Calculated properties

compound; space group; theory; result
La4Ni2InGe4; C2/m; r²SCAN; "ε2^inter(3 eV) 15; ε2^inter(5 eV) 8.3"
alpha-WP2; -; r²SCAN; "ε2^inter(0.5 eV) 20; ε2^inter(0.75 eV) 27; ε2^inter(1 eV) 17; ε2^inter(1.25 eV) 12; ε2^inter(1.5 eV) 10; ε2^inter(2 eV) 12"
VNi2Pt; I4/mmm; r²SCAN; "ε2^inter(0.5 eV) 61; ε2^inter(0.75 eV) 50; ε2^inter(1 eV) 49; ε2^inter(1.25 eV) 45; ε2^inter(1.5 eV) 49; ε2^inter(2 eV) 47"
Ba2TmReO6; Fm-3m; r²SCAN; "ε2^inter(0.5 eV) 0.78; ε2^inter(0.75 eV) 0.19; ε2^inter(1 eV) 0.05; ε2^inter(1.25 eV) 0.00; ε2^inter(1.5 eV) 0.00; ε2^inter(2 eV) 0.00"
Mg6Rh2Pt; P4_2/mnm; r²SCAN; "ε2^inter(0.5 eV) 97; ε2^inter(0.75 eV) 52; ε2^inter(1 eV) 29; ε2^inter(1.25 eV) 20; ε2^inter(1.5 eV) 14; ε2^inter(2 eV) 13"
Zr2Sb; P-62m; r²SCAN; "ε2^inter(3 eV) 11; ε2^inter(5 eV) 6.6"
Ca2Ni4AlSi3; P-4m2; r²SCAN; "ε2^inter(3 eV) 7.6; ε2^inter(5 eV) 6.4"
Hf3NiAl2C; Fd-3m; r²SCAN; "ε2^inter(0.5 eV) 37; ε2^inter(0.75 eV) 47; ε2^inter(1 eV) 35; ε2^inter(1.25 eV) 28; ε2^inter(1.5 eV) 32; ε2^inter(2 eV) 18"
Ca2Pd3CuSn4; P-4m2; r²SCAN; "ε2^inter(3 eV) 5.3; ε2^inter(5 eV) 7.0"
Mg2Rh4Si3; Cmce; r²SCAN; "ε2^inter(3 eV) 11; ε2^inter(5 eV) 7.0"
Ca2Cu4AgGa3; P-4m2; r²SCAN; "ε2^inter(0.5 eV) 96; ε2^inter(0.75 eV) 47; ε2^inter(1 eV) 30; ε2^inter(1.25 eV) 29; ε2^inter(1.5 eV) 18; ε2^inter(2 eV) 8.4"
Sc2TiP3; C2/m; r²SCAN; "ε2^inter(0.5 eV) 21; ε2^inter(0.75 eV) 13; ε2^inter(1 eV) 11; ε2^inter(1.25 eV) 10; ε2^inter(1.5 eV) 11; ε2^inter(2 eV) 13"
La3Pd2PtSn3; P-62m; r²SCAN; "ε2^inter(3 eV) 15; ε2^inter(5 eV) 9.2"
ScCoAl2; Cmcm; r²SCAN; "ε2^inter(3 eV) 11; ε2^inter(5 eV) 8.4"
Ba2Ag5Zn4; C2/m; r²SCAN; "ε2^inter(0.5 eV) 92; ε2^inter(0.75 eV) 52; ε2^inter(1 eV) 37; ε2^inter(1.25 eV) 28; ε2^inter(1.5 eV) 22; ε2^inter(2 eV) 14"
YRhZn; Pnma; r²SCAN; "ε2^inter(0.5 eV) 63; ε2^inter(0.75 eV) 39; ε2^inter(1 eV) 38; ε2^inter(1.25 eV) 29; ε2^inter(1.5 eV) 25; ε2^inter(2 eV) 23"
C15 ZrMo2; Fd-3m; r²SCAN; "ε2^inter(3 eV) 22; ε2^inter(5 eV) 15"
CoTaTe2; P2_1/c; r2SCAN+rVV10; "ε2^inter(0.5 eV) 25; ε2^inter(0.75 eV) 23; ε2^inter(1 eV) 18; ε2^inter(1.25 eV) 15; ε2^inter(1.5 eV) 16; ε2^inter(2 eV) 14"
RhIrPt; I4mm; r²SCAN; "ε2^inter(0.5 eV) 170; ε2^inter(0.75 eV) 121; ε2^inter(1 eV) 73; ε2^inter(1.25 eV) 54; ε2^inter(1.5 eV) 40; ε2^inter(2 eV) 32"
CaPdIn2; Cmcm; r²SCAN; "ε2^inter(0.5 eV) 35; ε2^inter(0.75 eV) 33; ε2^inter(1 eV) 27; ε2^inter(1.25 eV) 26; ε2^inter(1.5 eV) 20; ε2^inter(2 eV) 14"
Ca2ZrPt4Ga3; P-4m2; r²SCAN; "ε2^inter(0.5 eV) 72; ε2^inter(0.75 eV) 61; ε2^inter(1 eV) 32; ε2^inter(1.25 eV) 26; ε2^inter(1.5 eV) 29; ε2^inter(2 eV) 16"
MgAu2Ga3; Immm; r²SCAN; "ε2^inter(0.5 eV) 76; ε2^inter(0.75 eV) 61; ε2^inter(1 eV) 70; ε2^inter(1.25 eV) 52; ε2^inter(1.5 eV) 34; ε2^inter(2 eV) 25"
NbPt2Zn; P4/mmm; r²SCAN; "ε2^inter(0.5 eV) 24; ε2^inter(0.75 eV) 37; ε2^inter(1 eV) 37; ε2^inter(1.25 eV) 36; ε2^inter(1.5 eV) 32; ε2^inter(2 eV) 24"
Ba4Nb3O10; I4/mmm; r²SCAN; "ε2^inter(3 eV) 0.38; ε2^inter(5 eV) 3.3"
Mg2ZrTa3N6; C2/m; r²SCAN; "ε2^inter(0.5 eV) 11; ε2^inter(0.75 eV) 13; ε2^inter(1 eV) 34; ε2^inter(1.25 eV) 23; ε2^inter(1.5 eV) 19; ε2^inter(2 eV) 13"
La2CeYN4; P2/m; r²SCAN; "ε2^inter(3 eV) 5.7; ε2^inter(5 eV) 3.5"
SrPt4Bi12; Im-3; r2SCAN+rVV10; "ε2^inter(3 eV) 13; ε2^inter(5 eV) 6.2"
YPt5Sn2; Immm; r²SCAN; "ε2^inter(0.5 eV) 52; ε2^inter(0.75 eV) 45; ε2^inter(1 eV) 31; ε2^inter(1.25 eV) 25; ε2^inter(1.5 eV) 20; ε2^inter(2 eV) 18"
Hf2SnP; P6_3/mmc; r²SCAN; "ε2^inter(3 eV) 16; ε2^inter(5 eV) 8.5"
WRhIr; P2_1/m; r²SCAN; "ε2^inter(3 eV) 33; ε2^inter(5 eV) 13"
Ca3Rh7B2; R-3m; r²SCAN; "ε2^inter(0.5 eV) 109; ε2^inter(0.75 eV) 86; ε2^inter(1 eV) 45; ε2^inter(1.25 eV) 39; ε2^inter(1.5 eV) 28; ε2^inter(2 eV) 16"
NbRhP; Pnma; r²SCAN; "ε2^inter(0.5 eV) 42; ε2^inter(0.75 eV) 29; ε2^inter(1 eV) 24; ε2^inter(1.25 eV) 23; ε2^inter(1.5 eV) 25; ε2^inter(2 eV) 25"